First-principles data

DFT-r2SCAN run on ThOSe in P4/nmm finished: magnetic moment = 0.0 μB per atom
DFT-HSE06 run on SrBa2F6 in Immm, No. 71 finished: calculated minimum direct band gap = 8.75 eV, density ρ = 4.70 g/cc, formation energy with respect to competing phases = 11 meV/atom
DFT-r2SCAN run on Mg2BC in P63/mmc finished: volume per atom = 12 Å^3/atom
r2SCAN+D4 run on MoO3 in P21/c finished: DOS effective mass of electrons mde = 1.40 m_e, minimum energy separation to the next conduction band for states near the CBM = 0.02 eV, electron effective mass in the lightest direction = 0.72 m_e, largest principal value of the conduction-band effective mass tensor = 1.56 m_e, splitting between the lowest and next conduction bands at the conduction band minimum = 0.30 eV, density of states effective mass of holes mdh = 5.85 m_e